First-principles data

When interstitial C at the coincidence interface of B20 CoSi(001) with TiN(001) (most stable site, one solute atom per 0.77 nm², matched at 4:9 surface cells, rotated by 0°, TiN strained by -2.4% and -2.4%) is calculated with r²SCAN (remark: an idealized interface, with no sites tried inside the TiN; r2SCAN probably overstates its magnetism; the host has moments that may be an artifact; the interface was relaxed in a higher electronic state), the distance between the carbon solute and its closest nitrogen neighbor is 1.38 Å, the C solute charge from Bader analysis is -0.99 e, the magnetic moment of the C solute (Hirshfeld) is 0.00 μ_B and the Voronoi volume VV of solute C is 7.9 Å³.